Simulation summary

compound & symmetry & case & functional & calculated band-gap energy [eV] & experiment \\
\hline
Fe4IrNiSi2 & P-4m2 & - & TM & 0.00 & - \\
TaNbC₂ & P-3m1 & at 16 GPa & DFT (r2SCAN) & 0.00 & - \\
ZrOS & P4/nmm & in the UOS lattice & PBEsol+SOC & 1.04 & - \\
Hf₃ZrO₈ & Amm2 & - & HISS & 7.03 & - \\
gamma-MoC & P-6m2 & (0001) in-plane biaxial strain of +0.75% & mBEEF & 0.00 & unstrained MoC (phase not stated): band gap = 0 eV (a metal, no gap) \\
Pb₂ScBiO₆ & R-3 & - & HSEsol & 2.77 & - \\
SnSi₄O₉ & C2 & at 3 GPa & r2SCAN0 & 5.32 & - \\
ScNiZnAl & F-43m & - & DFT (r2SCAN) & 0.00 & - \\